According to LDA, Sn2NiCoCa (space group I-4m2) has an E_f of -0.3 eV per atom.